Simulation summary

| Crystal | System | Theory | Remark | Result |
|---|---|---|---|---|
| bare, unpassivated (-111) surface of the monoclinic polymorph of HfO2 | F atom (in F5W; bonded to W; 2.8 Å above the adsorbate-free surface's top heavy atom) of the adsorbed product of the step WF6 → WF5* + F*, at a coverage of 0.76/nm² | PBEsol ΔSCF on r2SCAN+rVV10 geometries | not checked against measurements; the product may have lower forms | F 1s XPS chemical shift referenced to the F atom bonded to W in the free WF6 molecule -3.25 eV |
| 4H-SiC | Sc–F complex (Sc_Si–F_C), 4H polytype, charge +2, on the C site with 4 Si at 1.88 to 1.90 Å and the Si site with 4 C at 1.88 to 1.89 Å, atom: F with 3 Si at 1.87 to 2.35 Å and 1 Sc at 2.09 Å, part of the defect | r2SCAN ΔSCF | such values missed their lab check, which had only other elements | F 1s core-level shift with respect to F_C in the +1 charge state 1.02 eV; F 1s BE shift due to initial-state effects, relative to the F-on-C defect at q = +1 1.24 eV; final-state component of the F 1s CLS (vs. F_C with q = +1) -0.22 eV |
| (0001) surface of β-Si3N4 with 6.0 F/nm² and 6.0 NH/nm² | F atom (bonded to Hf; one of 4 alike) of intact adsorbed HfF4, at a coverage of 0.67/nm² | PBEsol ΔSCF on r2SCAN+rVV10 geometries | not checked against measurements | F 1s XPS chemical shift referenced to the F atom bonded to Hf in the free HfF4 molecule -1.65 eV |
| hexagonal GaN | Li–F complex (Li_Ga–F_N), charge 0, atom: F with 3 Ga at 2.11 to 2.16 Å and 1 Li at 2.23 Å, part of the defect | HSE06 ΔSCF on r2SCAN geometries | such values missed their lab check, which had only other elements | F 1s core-level shift with respect to F_N in the +2 charge state -0.80 eV |